Computed values

[DD-PBE0 on HSE06 geometries] cubic yttrium(III) oxide (Ia-3), point defect Zn_Y, charge -2, spin 1/2, on the Y site with 6 O at a mean 2.28 Å, about C1 symmetry, nucleus: Y with 6 O at 2.29 to 2.32 Å, 3.12 Å from the atom with the most spin (remark: this charge is never the stable one): spin-up minus spin-down electron count in the atom's Voronoi cell = 0.089 electrons
[HSE06] zinc-blende GaAs (F-43m), As on Ga's site next to C on As's site, in its lowest form at each charge: elastic dipole P at charge 0, with Pij = P δij (positive for expansion of the host) = -9.7 eV
[ωB97M-V//r²SCAN+rVV10] HfF4(-111) facet, reaction HfCl2* + 2 F* → Hf vacancy + HfF2Cl2(g) at a top Hf atom (originally bonded to 6 F), lateral cell area of 1.78 nm² (remark: not checked against measurements): energy required for desorption of the etch product = 2.90 eV
[DD-PBE0 on HSE06 geometries] 3C-SiC (F-43m), Ga on Si's site, 3C polytype, charge 0, spin 1/2, about C3v symmetry, nucleus: Si with 4 C at 1.88 to 1.89 Å, 3.47 Å from the atom with the most spin, mean of 3 alike: spin-up minus spin-down electron count in the atom's Voronoi cell = -0.001 electrons
[PBEsol ΔSCF on r²SCAN+rVV10 geometries] aminated m-HfO2(001) surface with bridging NH2 and bridging OH coverages of 3.8 and 3.8 nm⁻², respectively, surface O atom (bonded to 2 Hf, and to Si of the adsorbate; accepting an H bond from O; 0.3 Å below the adsorbate-free surface's top heavy atom) beside intact adsorbed SiF4, areal coverage of 0.95 per square nanometer (remark: its lab check passed, but had no case like this; the surface is metastable, as it has a lower form): EB(O 1s) (adsorbate-free surface E_vac = 0, calibrated to one experimental line) = 535.83 eV, ΔBE(O 1s) vs. the substrate peak = 1.02 eV
[r2SCAN] amorphous Ga-Zn oxide (Ga:Zn = 2:1), O atom (bonded to 1 Ga and 2 Zn at 1.78 to 1.98 Å), defect-free, quenched sample 7 (remark: such values missed their lab check; a learned potential made the glass): ¹⁷O quadrupole coupling C_Q (eQV_zz/h) = 5.21 MHz, EFG asymmetry parameter η = 0.31
[LAK on r²SCAN geometries] amorphous phase of In-Ga-Zn-O with 2:3:1 cation stoichiometry, In atom (bonded to 5 O; to 6 O without the defect; 3.97 Å from the defect) at an O vacancy holding two H (charge 0; as two H on metals; the missing O was bonded to 1 In, 2 Ga and 1 Zn; nearest metals Ga at 2.0 Å, Ga at 2.2 Å, In at 2.3 Å, Zn at 2.8 Å and Ga at 3.4 Å) (remark: such values missed their lab check, which had only other elements; a learned potential made the glass; the sign means little, as η is near 1): C_Q (e²qQ/h) of ¹¹⁵In = 292 MHz
[PBEsol] α-cristobalite SiO2(101) with a single-silanol density of 4.9 nm⁻², band of the O-H stretch of OH bonded to Al and Si (mixed with the O-H stretch of weakly hydrogen-bonded OH bonded to Si; one mode per cell) at the reacting site after the step O-SiMe3* + Al2Me6 → O-Al2Me5* + SiMe4 (earlier: SiMe3(NMe2) binds at O-H and loses NMe2 as HNMe2), lateral cell size 1.6 nm² (remark: such values missed their lab check in r2SCAN+rVV10; the product may have lower forms): harmonic frequency = 3630 cm⁻¹
[TASK] N incorporated in place of trivalent Ge (bonded to three Ge) near the interface of the GeO2/Ge(001) stack, at a depth of 1.5 Å in the Ge from interface 2 (remark: one site in one model; one charge is only metastable; the same calculation in HSE06 missed its lab check): ε(-1/-2) − E_VBM, Ge = 0.87 eV
[PBEsol] diffusion of the pair of substitutional Cl and a vacancy on Ti sites along the (131) twin boundary in C54 TiSi2, a, b, c in order of increasing length (remark: not checked against measurements; may depend on the cell's width; the defect's lowest form includes an antisite, and might come apart): E_segr vs the same defect in bulk TiSi2 (<0 = bound) = -1.92 eV
[r²SCAN+rVV10//rev-vdW-DF2] Ni(dmap)2 adsorbed on Ni/Si-terminated NiSi(111) precovered with 3.9 I per nm², 1.54 nm² cell, dmap: 1-dimethylamino-2-propoxide (remark: the same calculation in rev-vdW-DF2 missed its lab check on clean surfaces; an adsorbed state may be short-lived): change in adsorption energy relative to the clean surface (positive = weaker binding) = 0.91 eV
[HSE06] wurtzite aluminum nitride (P63mc), Ti_Al-Ca_Al complex, charge -1, spin 1/2, about Cs symmetry, nucleus: Al with 4 N at 1.86 to 1.90 Å, 3.15 Å from the atom with the most spin, mean of 2 alike: ²⁷Al CQ = 2.33 MHz, EFG asymmetry parameter η = 0.61, spin-up minus spin-down electron count in the atom's Voronoi cell = 0.005 electrons, integrated s spin density inside the atomic PAW sphere = 0.001 electrons, Np↑ − Np↓ in the atom's PAW sphere = 0.002 electrons, integrated d spin density inside the atomic PAW sphere = 0.001 electrons
[HSE06 on r²SCAN+rVV10 geometries] polar orthorhombic HfO2 (space group Pca2_1) with 3.12% of the cations replaced by Ca and 6.25% by Ta, no applied stress, Hf29Ta2CaO64 quasirandom supercell (one configuration), homogeneous reversal via polar-spacer layer interchange (remark: not checked against measurements; may be too low, as this method's own top may lie elsewhere; another path to the same state is lower): ferroelectric switching barrier = 37.2 meV per formula unit
[HSE06 on r²SCAN+rVV10 geometries] P21/c Hf0.5Zr0.5O2 with 12.5% of the cations replaced by Ce, in-plane lattice fixed to the polar phase's (111) plane at +2% biaxial strain, most stable orientation of this phase, one Hf14Zr14Ce4O64 special quasirandom structure (remark: not checked against measurements): energy relative to the polar orthorhombic Pca2_1 film = 5.8 meV per formula unit
[HSE06+rVV10 on r²SCAN+rVV10 geometries] isolated V atom on free-standing monolayer 1H-MoS2 with one Re-for-Mo substitution (remark: the same calculation in r2SCAN+rVV10 missed its lab check; a lower state that displaces an atom of the sheet isn't counted): adsorption energy at the most stable site, relative to the isolated atom (positive = bound) = 2.54 eV, lowest-energy-site energy with respect to an adatom on the pristine monolayer = -0.53 eV
[r²SCAN+rVV10 on r²SCAN geometries] (111) face of silicon with every top atom singly terminated by hydrogen and a subsequent HCl loading of 5.2 nm⁻², recoil ejection of H from the surface, H bonded to 1 surface Si atom and 2.27 Å lower than the highest atom, initial velocity along the outward normal, 1.15 nm² supercell, T = 0 K (remark: the same calculation in r2SCAN missed its lab check on differences between elements' cohesive energies): E_removal (neutral H to infinite separation, unrelaxed) = 3.71 eV
[HSE06] alpha-quartz germanium oxide (P3121), F_O-F_O complex, charge -1, spin 1/2, about C1 symmetry, nucleus: O with 2 Ge at 1.72 to 1.82 Å, 1.82 Å from the atom with the most spin, the higher in isotropic coupling's size of 2 such (remark: this charge is never the stable one): Np↑ − Np↓ in the atom's PAW sphere = 0.032 electrons
[HSE06] rhombohedral barium titanium oxide (R3m), point defect P_O (remark: an unsure finite-size correction; the host's gap is unsure; not checked against measurements): transition level (+7/+5) above Ev = 2.03 eV, transition level (+7/+5) below Ec = 2.13 eV
[rev-vdW-DF2] dissociation of SiOC(CF3)(CHC(CF3)(O))* into hfac* and Si* on Ir(100), hfac: hexafluoroacetylacetonate (remark: this method missed its lab check): energy barrier for the surface reaction from the adsorbed initial state = 0.43 eV
[BEEF-vdW + harmonic transition-state theory on rescaled rev-vdW-DF2 geometries and vibrations] inward diffusion of H at the Al-terminated NiAl(100) surface, 1.5 H atoms/nm², from its most stable site up to 2.15 Å deep to that 2.15 to 4.3 Å deep, no tunneling (remark: not checked against measurements): common logarithm of the first-order rate constant (s⁻¹) at 200 °C = 8.8, common logarithm of the first-order rate constant (s⁻¹) at 300 °C = 9.5, common logarithm of the first-order rate constant (s⁻¹) at 400 °C = 10.1
[r2SCAN] amorphous phase of In-Ga-Zn-O with 3:1:2 cation stoichiometry, Ga atom (with a share of the trapped electrons; neighbours O at 1.90, 1.94 and 1.95 Å; nearest metal Zn at 2.49 Å; 1.61 Å from the defect) at an O vacancy with one H 3.6 Å away (charge -1; as H on metal; the missing O was bonded to 3 In and 1 Ga; the metals nearest to the vacant site are Zn at 1.5 Å, Ga at 1.6 Å, In at 2.5 Å, Zn at 2.8 Å and Zn at 3.5 Å) (remark: such values missed their lab check; a learned potential made the glass; it may ionize in a larger cell; metals trap two of the electrons, and in HSE06 such forms are almost never as stable as charge +1): ⁷¹Ga QCC (C_Q) = -17.4 MHz, EFG asymmetry parameter η = 0.42
[r2SCAN] amorphous InGaZnO4 (a-InGaZnO4), In atom (bonded to 5 O; 3.72 Å from the defect) at an O vacancy with one H 2.3 Å away (charge -1; as H on metal; the missing O was bonded to 1 In and 2 Ga; the metals nearest to the vacant site are Ga at 1.5 Å, Zn at 1.6 Å, Zn at 2.3 Å, Ga at 2.5 Å and Ga at 3.0 Å) (remark: such values missed their lab check, which had only other elements; a learned potential made the glass; metals trap two of the electrons, and in HSE06 such forms are almost never as stable as charge +1): C_Q (e²qQ/h) of ¹¹⁵In = 278 MHz, EFG asymmetry parameter η = 0.87
[PBEsol on r²SCAN geometries] initially bare MgO(100), then modified (O replaced by 2 F: 0.7 per nm²), recoil ejection of F from the surface, kick along the outward normal to the F atom, which has 2 F-Mg bonds to the surface and is outermost, 1.41 nm² cell at 0 K (remark: not checked against measurements): E_removal (neutral F to infinite separation, unrelaxed) = 7.02 eV
[r2SCAN] a-GaZnO (Ga:Zn = 1:2), O atom (bonded to 2 Ga and 1 Zn; 2.88 Å from the defect) at an O vacancy (charge +2; the missing O was bonded to 2 Ga and 2 Zn; nearest metals Zn at 2.1 Å, Ga at 2.5 Å, Ga at 2.6 Å, Ga at 2.6 Å and Zn at 2.7 Å) (remark: not checked against measurements; a learned potential made the glass; without the cell's charged background, about 0.2 eV higher per unit of positive charge; with the core hole its sign may differ): O 1s binding energy shift in the initial-state approximation, relative to the O mean in the pristine film = -0.25 eV, initial-state O 1s core-level binding energy shift relative to the same atom in the defect-free structure = -0.23 eV